Crystal  Space group  Functional  Result
monoclinic La5O9Sc  Cm, monoclinic  HSE06  volume 15.9 Å³/atom
rhombohedral BaHfSb2  R-3m, rhombohedral  HSE06  density of states within about 0.2 eV of the Fermi level 0.139 states/eV per atom
hexagonal B2CaCu3  P6/mmm, hexagonal  WC  density of states within about 0.2 eV of the Fermi level 0.539 states/eV per atom
orthorhombic AuPtTi2  Cmmm, orthorhombic  MACE-MPA-0 (machine-learned potential)  bulk modulus 168 GPa